DFT results

With DFT (PBEsol), we obtain for monoclinic Ge<sub>2</sub>STe (010) [Cm] (10.0 Å thick layer) a conduction band minimum below the vacuum level of 4.17 eV.
With DFT-LDA, we obtain for a sheet of In4TeSeS2 [Cm] (1 layer) a direction-averaged hole mass m<sub>h</sub> (harmonic mean) of 0.258 m₀.
Calculations on orthorhombic Nb<sub>2</sub>W<sub>3</sub> (010) [Fmmm] (9.1 Å thick layer) with DFT (r2SCAN) (remark: doubtful: it includes the strain energy of another functional's geometry) yield a specific surface energy of 2.99 J m⁻².
With DFT (PBE), we obtain for cubic Ni<sub>2</sub>ZnCu (110) [Fm-3m] (4.0 Å thick layer) a work function Φ of 4.72 eV.
Calculations on orthorhombic TiMo [Cmmm] with PET-OMat-S (machine-learned potential) yield an atomic volume of 15.9 Å3/atom.
With rev-vdW-DF2, we obtain for trigonal TaNbC (11-20) [P3m1] (4.7 Å thick layer) a work function Φ of 3.77 eV.
Calculations on tetragonal NbTiO<sub>4</sub> (100) [I-4m2] (3.9 Å thick layer) with DFT (PBE) yield a mean NN distance of 1.882 Å, a slab thickness between the outermost nuclei of 2.343 Å and a closest atom–atom distance of 1.813 Å.
With rVV10, we obtain for a neutral Te vacancy (site 3 of 3) in WMoSTe3 [P3m1] (24-atom cell) (remark: doubtful) a net spin magnetisation per cell of 0.122 μB and a max. atomic spin moment m<sub>s</sub> of 0.028 μB.
Calculations on Mo-site vanadium in hexagonal MoRu<sub>3</sub> [P6<sub>3</sub>/mmc] (16.7% V-doped) with DFT (r2SCAN) yield a DOS near E<sub>F</sub> (about ±0.4 eV) of 1.004 states/eV per atom.
Calculations on a neutral P monovacancy (site 3 of 5) in trigonal Ga<sub>6</sub>P<sub>5</sub>As [P3m1] (36-atom host supercell) with DFT (PBEsol) yield a mean outward NN displacement Δr around the defect of -0.236 Å and a maximum host-atom displacement of 0.322 Å.
With DFT (PBEsol), we obtain for hexagonal Ti<sub>2</sub>SiGe [P-6m2] a bulk elastic modulus of 117 GPa.
Calculations on monoclinic Ga<sub>6</sub>P<sub>3</sub>Sb<sub>2</sub>As (100) [C2] (18.4 Å thick layer) with DFT (r2SCAN) yield a specific surface energy of 0.62 J m⁻².
With DFT (PBEsol), we obtain for orthorhombic disilicon carbide (010) [C222<sub>1</sub>] (3.7 Å thick layer) (remark: doubtful) a work function Φ of 4.40 eV.
With r2SCAN+rVV10, we obtain for monoclinic Ni<sub>2</sub>Cl<sub>3</sub>Br [C2/m] a computed band gap of 1.73 eV.
Calculations on cubic diiridium phosphide (111) [Fm-3m] (9.7 Å thick layer) with rev-vdW-DF2 yield a DOS near E<sub>F</sub> (about ±0.2 eV) of 0.341 states/eV per atom.
Calculations on Al-site Hg (next to 6 Al and 6 Nb) in trigonal Ti<sub>3</sub>Nb<sub>3</sub>Al<sub>2</sub>C<sub>4</sub> [P3m1] (25% Hg-doped) with WC yield a DOS near E<sub>F</sub> (about ±0.4 eV) of 0.363 states/eV per atom.